Simulation summary

Within PBEsol on HSE06 geometries, Si on Hf's site next to Sn on Hf's site in monoclinic HfO2 (P21/c) (charge -1, spin 1/2, about C1 symmetry, nucleus: Hf with 7 O at 2.05 to 2.26 Å, 4.02 Å from the atom with the most spin) (remark: this charge is never the stable one) is found to have a net spin on the atom (in its Voronoi cell) of 0.009 electrons.